DFT results

Q: What does r2SCAN+U give for O₆Ra₂ReTi (#99)?
A: The largest atom-resolved magnetic moment is 1.20 μB, the magnetization is 0.00 T and the energy of the lowest non-ferromagnetic order relative to the ferromagnetic state is -352 meV per magnetic atom.

Q: What does r2SCAN give for ClF₃V₂ (#166)?
A: The ΔH_f is -2.63 eV per atom.

Task: estimate the r2SCAN+rVV10 result for RbKSnS2 (Pnma).
Answer: cell volume per atom 31.8 Å^3/atom

Task: estimate the r2SCAN result for Mg2TcH7 (I4/mmm).
Answer: cell volume per atom 7.5 Å^3/atom

Q: What does r2SCAN give for CGd₂I (#194)?
A: The density is 7.98 g cm⁻³, the energy above the lowest-energy combination of other phases is -65 meV per atom, the cohesive energy (E_coh) is 5.13 eV per atom and the DOS at E_F is 0.26 per eV per atom.

Task: estimate the HSE06 result for cesium chlorate (CsClO₃) (#160).
Answer: magnetic moment 0.00 μ_B/atom

Q: What does r2SCAN give for O₄UYb (#127)?
A: The cell volume per atom is 12.5 Å^3/atom.

Task: estimate the r2SCANh result for Mg₂N₂Zn (#156).
Answer: calculated energy band gap 1.85 eV

Task: estimate the r2SCAN result for CoTa (#123) (spin-unpolarized).
Answer: ΔH_f 0.02 eV per atom

Task: estimate the PBEsol result for jadeite (AlNaO₆Si₂).
Answer: magnetic moment 0.00 μ_B/atom

Task: estimate the r2SCAN result for CuS₆Ti₂Zr (#148).
Answer: ΔH_f -1.43 eV per atom

Task: estimate the r2SCAN+U result for Cs2BiCl6 (Fm-3m).
Answer: ΔH_f -1.59 eV per atom